Simulation summary

| Compound | Symmetry | System | Functional | Remark | Result | observed |
|---|---|---|---|---|---|---|
| Co2SnO5 | C2/c | - | PBE+U | - | total magnetic moment per atom 0.00 Bohr magnetons per atom | - |
| wurtzite GaP | P63mc | +1.5% uniaxial strain along [1-100], other dimensions held | WC | - | harmonic average of the effective mass of holes over crystal directions 0.251 m₀ | unstrained GaP (zincblende, F-43m): hole mass 0.5 m_e (300 K) |
| BaTiO3 | P4mm | on the lattice of PbTiO3 | PBE | - | C33 41.06 GPa; C44 58.94 GPa; VRH Poisson's ratio 0.292; polycrystalline P-wave velocity 4.508 km/s; shear sound speed (polycrystalline) 2.443 km/s; elastic Debye temperature θD 336.4 K | unstrained BaTiO3 (P4mm): Poisson's ratio 0.325 (298 K), longitudinal speed of sound 5.47 km/s (thickness mode of piezoelectric plate), transverse speed of sound 3.16 km/s (ceramic, poled, 90° cut to poling axis); unstrained BaTiO3 (tetragonal, P4mm): C33 165 GPa (single crystal, 298 K, constant electric field), C44 56.2 GPa (single crystal, 298 K, constant electric field) |
| Sc2GaN3 | Immm | at 20 GPa | PBE | - | calculated smallest direct gap 1.715 eV | - |
| KLuSeTe | Pmm2 | - | PBE | - | me* 0.41 m₀ | - |
| YInGa2O6 | R3 | - | LDA (VWN) | doubtful | harmonic average of the effective mass of holes over crystal directions 3.072 m₀ | - |
| L21 Ni2ZnGe | - | - | r²SCAN | - | lowest zone-centre optic mode frequency (negative when imaginary) 147.8 cm^-1 | - |
| TiSi | Cmmm | - | PBE | - | volume 14.7 Å³/atom | - |